Calculated properties

We ran r²SCAN on a Cl–O defect pair (Cl_C–O_i) in 4H-silicon carbide (ground-state structure at each charge state q) (remark: not checked against measurements) and found that its relaxation volume for q = +1, E_F at the VBM is 18.9 Å³, its relaxation volume in charge state +1 with the Fermi level at the conduction band minimum is 19.2 Å³, its sensitivity of the defect formation energy to biaxial tensile strain in the (001) plane, charge state +1, electron chemical potential at the VBM is -481 meV/%, its minimum ∂E_form/∂ε over orientations, uniaxial tension along [100] with lateral relaxation, charge state +1, Fermi level at E_v is -238 meV/% and its strain coefficient of the formation energy (tension positive) for uniaxial loading along [100] with free lateral relaxation, most positive over orientations, charge +1, Fermi level at E_V is -101 meV/%. When an As-on-Hf substitution (AsHf) in baddeleyite-type hafnia (ground-state structure at each charge state q) is calculated with HSE06 (remark: not checked against measurements), the relaxation volume for q = +1, E_F at the VBM is -4.1 Å³, the relaxation volume in charge state +1 with the Fermi level at the conduction band minimum is -4.1 Å³, the sensitivity of the defect formation energy to biaxial tensile strain in the (001) plane, charge state +1, electron chemical potential at the VBM is 250 meV/% and the slope of defect formation energy vs. tensile strain, uniaxial stress along [100], charge +1, Fermi level at the valence band edge is 75 meV/%.